| Formula | Symmetry | Theory | Remark | Alloy formation enthalpy from the I-4 parent compounds Cs2CdTiO4 and Tl2CdTiO4 [meV per atom] |
|---|---|---|---|---|
| Ti2Cd2Tl3CsO8 | P-4 | BEEF-vdW | doubtful: the cell and its end members may not have kept one structure | 3.214 |
| Ti2Cd2TlCs3O8 | P-4 | PBEsol | doubtful: the cell and its end members may not have kept one structure | 0.915 |